{"formula": "Hf4V", "sg": "C2/m, #12", "xc": "r2SCAN", "mean distance from V to its 8 nearest neighbours [Å]": 2.924}
{"formula": "Ta2Nb5V5", "sg": "P2/m, #10", "case": "1/1 superlattice", "xc": "r2SCAN", "mean distance from V to its 8 nearest neighbours [Å]": 2.754, "mean distance from Nb to its 8 nearest neighbours [Å]": 2.762}
{"formula": "Nb3V3Ru2", "sg": "Amm2, #38", "case": "1/1 superlattice", "xc": "r2SCAN", "mean distance from V to its 8 nearest neighbours [Å]": 2.693}